First-principles data

Crystal & Space group & Case & Theory & Remark & Result \\
\hline
Ga$_{4}$SnS$_{7}$ & Pc & p-type transport & HSE06+SOC & - & Seebeck coefficient α for a doping density of 1e+18/cm³ at 600 K 664 uV/K; Seebeck coefficient α for a doping density of 1e+19/cm³ at 600 K 466 uV/K; Seebeck coefficient α for a doping density of 1e+20/cm³ at 600 K 272 uV/K; Seebeck coefficient α for a doping density of 1e+21/cm³ at 600 K 102 uV/K \\
InSiSe$_{3}$ & P$\bar{3}$1m & - & r²SCAN+rVV10 & - & highest lattice vibrational frequency 545 cm^-1; average phonon frequency ⟨ω⟩ 182 cm^-1; Debye temperature θ$_{D}$ from the average phonon frequency 350 K; largest phonon DOS gap 108 cm^-1; energy of zero-point lattice vibrations 33.9 meV atom⁻¹; c$_{v}$ at 298 K 0.301 kJ/(kg K) \\
MgBeSi$_{2}$As$_{4}$ & I$\bar{4}$ & T/K = 300 & r2SCAN & - & cubic-to-harmonic force ratio in percent at classical thermal displacements 16; percent of heat-carrying phonon scattering due to four-phonon processes 10; tunnelling contribution as a percentage of thermal conductivity 0.00 \\
La$_{2}$NiSb$_{4}$ & P$\bar{4}$m2 & - & r2SCAN & - & resistivity ρ at 300 K 39.0 μΩ-cm \\
MnP-type PdGe & Pnma & T/K = 300 & r2SCAN & metallic, and in good metals electrons carry most of the heat; the lattice part leaves out scattering by electrons, so may be too high & carrier thermal conductivity at room temperature according to the Wiedemann–Franz law 48 W/m-K; κ$_{ph}$ 3.8 W/m-K; isotopically pure lattice thermal conductivity 3.9 W/m-K; lattice thermal conductivity of a polycrystal with 100 nm grains 2.7 W/m-K; lattice component of thermal diffusivity 1.6 mm²/s; volumetric heat capacity at constant volume 2.45 MJ/(m³ K); heat-capacity-weighted anharmonic linewidth-to-frequency ratio in percent 1.9 \\
Y$_{3}$NiAlS$_{7}$ & P6$_{3}$ & T/K = 600 & r2SCAN & - & κ$_{ph}$ 1.1 W/m-K; isotopically pure lattice thermal conductivity 1.1 W/m-K; lattice thermal conductivity of a polycrystal with 100 nm grains 0.98 W/m-K; lattice component of thermal diffusivity 0.58 mm²/s; volumetric heat capacity at constant volume 1.98 MJ/(m³ K); heat-capacity-weighted anharmonic linewidth-to-frequency ratio in percent 4.3 \\
Sc4Ti3O12 & P1 & at 300 K & r2SCAN & - & κ$_{ph}$ ∥ a 2.6 W/m-K; b-axis lattice thermal conductivity 2.8 W/m-K; LTC along the c-axis 2.8 W/m-K \\
weberite-type Nd$_{3}$NbO$_{7}$ & Pnma & T/K = 600 & r2SCAN & - & κ$_{ph}$ 1.7 W/m-K; isotopically pure lattice thermal conductivity 1.7 W/m-K; lattice thermal conductivity of a polycrystal with 100 nm grains 1.6 W/m-K; lattice component of thermal diffusivity 0.63 mm²/s; volumetric heat capacity at constant volume 2.68 MJ/(m³ K); heat-capacity-weighted anharmonic linewidth-to-frequency ratio in percent 7.6 \\